DFT results

the Σ9 (114)[1-10] symmetric tilt grain boundary in CsCl-type IrAl; DFT-r2SCAN; largest interstitial site radius, taken to the nearest atomic centre rather than the atom's surface 2.15 Å
ZrO₂:(Y,Nb) in the polar Pca2₁ phase, on 3.12% and 3.12% of cation sites respectively, zero stress, single Zr₃₀YNbO₆₄ SQS cell, homogeneous polarization switching with polar and spacer layers interchanged; DFT-r2SCAN (remark: not checked against measurements; another path to the same state is lower); polarization reversal barrier 72.7 meV per formula unit
coherent Ru/TaC(100) film-substrate system, with Ru strained to the bare substrate; RPBE (remark: the same calculation in r2SCAN+rVV10 missed its lab check on wetting); formation energy per atom of monolayer 1 relative to the unstrained bulk metal (negative = wetting) 0.99 eV; formation energy per atom of monolayer 2 relative to the unstrained bulk metal 0.45 eV; formation energy per atom of monolayer 3 relative to the unstrained bulk metal 0.34 eV; excess surface energy of the monolayer-covered substrate over the bare substrate, bulk-metal reference 1.60 J/m2; E_b per atom at 1 ML vs. free atoms (positive = bound) 4.99 eV
gas-phase electron-impact dissociative ionization AsCl₂(SH) + e⁻ → SH⁺ + AsCl₂ + 2e⁻; B2GP-PLYP-D3(BJ)//ωB97X-D3(BJ) (remark: not checked against measurements); thermodynamic energy threshold E_thr at 0 K 12.74 eV
Mo(110) (clean surface), reaction Mo(MeCp)(CO)2(NO) → O* + C8H7MoNO2* (Mo(MeCp)(CO)2(NO) = dicarbonyl(methylcyclopentadienyl)(nitrosyl)molybdenum) at a full inhibitor layer of bis(dimethylamino)dimethylsilane (bound by SiMe2(NMe2)2 → SiC6H17N2* + ½ H2; 2.0 per nm²), less one molecule per cell,, at a gas pressure of 10 Pa, in a 1.54 nm² simulation cell; transition-state theory on rev-vdW-DF2//r2SCAN+rVV10 (remark: not checked against measurements; from a constrained structure, not a true saddle; with estimated vibrations); log₁₀ of the net reaction rate per surface site (s⁻¹) at 150 °C, side reactions ignored 4.2; log₁₀ of the net reaction rate per surface site (s⁻¹) at 250 °C, side reactions ignored 4.2; log₁₀ of the net reaction rate per surface site (s⁻¹) at 350 °C, side reactions ignored 4.1
m-Hf₀.₅Zr₀.₅O₂ (P21/c), epitaxially strained to the (011) plane of the polar phase at +1% biaxial strain, in its own lowest-energy orientation, single Hf₁₆Zr₁₆O₆₄ SQS; DFT (LDA) (remark: not checked against measurements); mean static dielectric constant at fixed strain 20.0; static permittivity normal to the film (at fixed strain, with its long axis in the film's plane and its twofold axis at about 45° to the film's normal) 22.0; mean optical dielectric constant 5.22; ε_min^S (static, smallest principal value) 15.5; ε_2^S (static, ε_1^S ≤ ε_2^S ≤ ε_3^S, principal values) 21.9; largest principal low-frequency dielectric constant, clamped (fixed strain) 22.7
BH adsorbed on Rh(111), slab cell with a surface area of 1.01 nm²; optB88-vdW//rev-vdW-DF2; E_f per adsorbate at 1.0 nm⁻² (average, referenced to BH₃(g) and H₂(g)) -1.84 eV; E_f per adsorbate at 4.0 nm⁻² (average, referenced to BH₃(g) and H₂(g)) -1.85 eV; E_f per adsorbate at 6.0 nm⁻² (average, referenced to BH₃(g) and H₂(g)) -1.84 eV; E_f per adsorbate at 7.9 nm⁻² (average, referenced to BH₃(g) and H₂(g)) -1.84 eV; E_f per adsorbate at 9.9 nm⁻² (average, referenced to BH₃(g) and H₂(g)) -1.84 eV; E_f per adsorbate at 11.9 nm⁻² (average, referenced to BH₃(g) and H₂(g)) -1.83 eV
Ru(0001) (clean surface), reaction Si(nBu)(OH)3 → Si(nBu)(OH)2* + OH* (Si(nBu)(OH)3 = butyltrihydroxysilane), in-plane cell area 1.01 nm²; RPBE//r2SCAN+rVV10 (remark: not checked against measurements); final-state energy with products adsorbed, relative to reactants at infinite separation 0.40 eV
cyclic surface species [CCHCHCHCH] on the Si termination of NbSi₂(101̄2); rev-vdW-DF2 (remark: this method missed its lab check; the surface itself rearranges); E_f (vs. CH₄(g), H₂(g)) 5.04 eV
chlorinated m-HfO₂(1̄11) with 9.2 Cl/nm², reaction Hf(CH3CN)* + CH3CN(g) → Hf(CH3CN)2* at a top Hf atom (originally bonded to 4 O and 3 Cl), 1.31 nm² slab cell; ωB97M-V//r2SCAN+rVV10 (remark: not checked against measurements; a state may be metastable; includes the strain of a crowded layer; may include a rearrangement of the surface); ligand uptake energy (negative = exothermic) -0.48 eV
O vacancy near the amorphous SiO₂/amorphous InGaZnO₄ interface (model 2), 5.3 Å into the amorphous SiO2 from interface 2, total charge 0, reaction: Si-Si + H2 → Si-H + H-Si; r2SCAN + transition-state theory with a kT/h prefactor (remark: one path at one site in one model; may include a change elsewhere in the stack; not checked against measurements); log₁₀ of the forward reaction rate (s⁻¹) including zero-point energy at 125 °C -7.4; log₁₀ of the forward reaction rate (s⁻¹) including zero-point energy at 400 °C 1.1; base-10 logarithm of the reverse rate constant (s⁻¹) including zero-point energy at 125 °C -30.2; base-10 logarithm of the reverse rate constant (s⁻¹) including zero-point energy at 400 °C -12.3
Si (silicon) (P6₃/mmc), slip by 1/3[1̄21̄0] on the (101̄0) plane, short-spacing cut, adjacent atomic layers separated by 1.11 Å; HSE06 on r2SCAN geometries (remark: not checked against measurements); unstable stacking fault energy γ_usf with relaxation only normal to the slip plane 2391 mJ/m²
atomic Ta adsorbed on N-terminated ε-TaN(10-11); optB88-vdW//rev-vdW-DF2 (remark: the same calculation in rev-vdW-DF2 missed its lab check); formation energy referenced to solid Ta 1.56 eV
H interstitial at the Σ9 (221)/[11̄0] symmetric tilt GB in CsCl-type NiAl, areal solute density 1/0.74 nm⁻²; DFT-r2SCAN (remark: not checked against measurements); E_seg,min (bulk interstitial reference in NiAl, negative = bound) -0.57 eV
gas-phase dissociative electron attachment e⁻ + HfMe(NMe2)2 → HfMe(NMe2)⁻ + NMe2; B2GP-PLYP-D3(BJ)//ωB97X-D3(BJ) (remark: not checked against measurements); thermodynamic energy threshold E_thr at 0 K 3.80 eV
α-cristobalite SiO₂(101) with 4.9 ≡Si-OH per nm² (one OH per surface Si bearing it), etch step (*NH)2(*O)SiF + HF(g) → (*NH)(*O)SiF2···*NH2 (HF adding across the Si-N back bond; NH in place of two of the site's O neighbours), 1.63 nm² slab cell; transition-state theory on ωB97M-V//r2SCAN+rVV10 with a CCSD(T) cluster correction (remark: r2SCAN+rVV10 missed its lab check on barriers; a lower path may exist); log10(rate/s⁻¹) per free site, from the gas at 1 Torr and 25 °C -7.4; log10(rate/s⁻¹) per free site, from the gas at 1 Torr and 250 °C -3.3; log10(rate/s⁻¹) per free site, from the gas at 1 Torr and 600 °C -1.1; log10 of the kinetic constant in s⁻¹ for the adsorbed molecule passing over the barrier at 25 °C -3.2; log10 of the kinetic constant in s⁻¹ for the adsorbed molecule passing over the barrier at 250 °C 3.7; log10 of the kinetic constant in s⁻¹ for the adsorbed molecule passing over the barrier at 600 °C 7.3
Al₇InN₈ (Cm), Taᵢ, chemically ordered alloy; DFT-r2SCAN (remark: the spin is unsure; a lower state may be missing); number of unpaired electrons per defect of charge +5 0.0; number of unpaired electrons per defect of charge +4 1; number of unpaired electrons per defect of charge +1 2; number of unpaired electrons per defect of charge 0 1
substrate-free Hf₀.₅Zr₀.₅O₂ film 6 cation layers thick, cut parallel to the (010) plane of the antipolar Pbca crystal, Miller indices referred to a 10.0 × 5.2 × 5.1 Å cell, alternating Hf and Zr planes, clean surface; LDA on r2SCAN+rVV10 geometries (remark: not checked against measurements); γ_surf (mean of both faces) 1.9 J/m2; energy above the bulk monoclinic (P21/c) polymorph 536.7 meV per cation; energy of the parent bulk crystal relative to the bulk monoclinic (P21/c) phase 26.8 meV per cation; abs. face-to-face vacuum-level offset 0.82 eV
hydroxylated alpha-phase Al₂O₃ (0001) with 15.3 × 10¹⁴ bridging OH groups per cm², O atom (in AlHO; bonded to H and Al) of the adsorbed product of the step (O)2AlMe* + H2O → (O)2Al(OH)* + CH4 (earlier: AlMe3 monomer binds at O-H and loses Me as CH4, then the grafted group loses Me as CH4 to another O-H), adsorbed at an areal density of 0.73/nm²; r2SCAN on r2SCAN+rVV10 geometries (remark: the product may have lower forms); Bader charge on O in the ground state -1.45 e; Bader charge on O in the core-hole state, including the charge of the hole -0.80 e; change in adsorbate Bader electron population from the ground state to the core-hole state (overestimates electron transfer) 0.14
C dangling bond with threefold Si back-bonding near the nitrided SiO₂/4H-SiC interfaces on the polar c-plane faces, 0.9 Å into the 4H-SiC from interface 2, the C face, (000-1), of 4H-SiC against nitrided SiO2, total charge 0, reaction: C• + H2 → C-H + H; DFT-r2SCAN (remark: one path at one site in one model; only H's modes are counted; the same calculation in HSE06 missed its lab check); zero-point vibrational energy (ZPVE) correction to the forward barrier height, with H -0.144 eV; ΔZPE of the forward barrier for D -0.102 eV; ZPVE correction to the reverse reaction barrier with H -0.076 eV; ZPE correction to the reverse activation energy (D) -0.053 eV; ZPE correction to the reaction energy (H) -0.068 eV; change in reaction energy due to zero-point energy, deuterated -0.048 eV
anatase titanium dioxide (I4₁/amd), Cu_Ti, charge -2, spin 1/2, about C2v symmetry, nucleus: O with 2 Ti at 1.86 to 1.93 Å and 1 Cu at 1.96 Å, 1.96 Å from the atom with the most spin, mean of 2 alike; r2SCAN on HSE06 geometries; ¹⁷O quadrupole coupling constant -2.24 MHz; local spin population from Voronoi analysis 0.061 electrons
Si(001)-2x1:H, reaction SiH4(g) + H* → SiH3* + H2(g) (exchange with a surface group; the two bonds swap partners) at a surface Ge atom next to Ge, in-plane supercell area 2.36 nm²; transition-state theory on r2SCAN+rVV10 (remark: not checked against measurements); log10(rate/s⁻¹) per free site from the gas at 1 Torr, 400 °C -12.7; log10(rate/s⁻¹) per free site from the gas at 1 Torr, 600 °C -8.9; log10(rate/s⁻¹) per free site from the gas at 1 Torr, 800 °C -6.5; log10(rate/s⁻¹) per free site from the gas at 1 Torr, 1000 °C -4.8
splitting of the Ge-Ge bond by aqueous F⁻ in the Ge(OH)₃-GeH₃ cluster representing germanium, 3 additional explicit water molecules, 1 M etchant, associative mechanism; ωB97M-V/C-PCM//B3LYP-D4 (remark: this method missed its lab check; in ωB97M-V/SMD it lies below a neighboring minimum, so is no barrier from that side); Gibbs energy of activation Δ‡G for TS1 measured from the isolated reactants (formation of the Ge-F bond, 25 °C) 23.2 kJ/mol
the gas-phase dissociative electron attachment e⁻ + GeMe2(OMe) → GeMe(OMe) + CH3⁻; r2SCAN-D4//ωB97X-D3(BJ) (remark: not checked against measurements); thermodynamic energy threshold E_thr at 0 K 1.64 eV
amorphous In-Zn mixed oxide with a molar In-to-Zn ratio of 5:1, O atom (bonded to 4 In; to 3 In without the defect; 2.33 Å from the defect) at an O vacancy holding one H (charge -1; as H on metal; the missing O was bonded to 3 In; nearest metals In at 1.9 Å, In at 2.0 Å, In at 2.4 Å, In at 2.7 Å and Zn at 4.0 Å); DFT-r2SCAN (remark: such values missed their lab check; a learned potential made the glass; the structure isn't a minimum in HSE06; it may ionize in a larger cell; metals trap two of the electrons, and in HSE06 such forms are almost never as stable as charge +1; the sign means little, as η is near 1); NQCC C_Q for ¹⁷O 2.63 MHz; asymmetry η_Q of the quadrupole coupling tensor 0.91
amorphous phase of InGaZnO₄ (3 K/ps quench), O atom (bonded to 1 Ga and 2 Zn; to 1 In, 1 Ga and 2 Zn without the defect; 2.79 Å from the defect) at interstitial H (charge -1; as H on metal; nearest metals Ga at 1.6 Å, Zn at 2.0 Å, Ga at 2.7 Å, Ga at 2.8 Å and Zn at 3.0 Å); HSE06 on r2SCAN geometries (remark: such values missed their lab check; a learned potential made the glass; usually not the lowest form at this charge); NQCC C_Q for ¹⁷O 3.67 MHz
the gas-phase dissociative ionization e⁻ + TaF4(NHMe) → TaF3(NHMe) + F⁺ + 2 e⁻; r2SCAN-D4//ωB97X-D3(BJ) (remark: not checked against measurements); thermodynamic energy threshold E_thr at 0 K 23.87 eV
the reaction Si3H8* → SiH3SiH2* + SiH3* on Si-terminated CoSi2(111); rev-vdW-DF2 (remark: this method missed its lab check); transition-state energy referenced to the vapor-phase reactant 0.24 eV
gas-phase ion-pair formation e⁻ + Zr(OEt)4 → Zr(OEt)3⁺ + OEt⁻ + e⁻; ωB97M-V//ωB97X-D3(BJ) (remark: not checked against measurements); thermodynamic energy threshold E_thr at 0 K 9.00 eV
gas-phase reaction NBr → N + Br; r2SCAN-D4//PBE0-D3(BJ) (remark: not checked against measurements); BDE at 298 K 235.5 kJ/mol
gas-phase protolysis Ir(acac)(cod) + N2H4 → Ir(NH2NH)(cod) + Hacac, Hacac: acetylacetone (enol), acac: acetylacetonate, cod: 1,5-cyclooctadiene; ωB97M-V//ωB97X-D3(BJ); transmission coefficient κ (Eckart tunneling, highest TS, 100 °C) 1; transmission coefficient κ (Eckart tunneling, highest TS, 200 °C) 1; transmission coefficient κ (Eckart tunneling, highest TS, 300 °C) 1; transmission coefficient κ (Eckart tunneling, highest TS, 400 °C) 1
amorphous In-Zn mixed oxide with a molar In-to-Zn ratio of 1:1, O atom (bonded to 3 In at 2.04 to 2.12 Å), pristine, quenched model 1; DFT-r2SCAN (remark: such values missed their lab check; a learned potential made the glass); NQCC C_Q for ¹⁷O 4.18 MHz; asymmetry η_Q of the quadrupole coupling tensor 0.41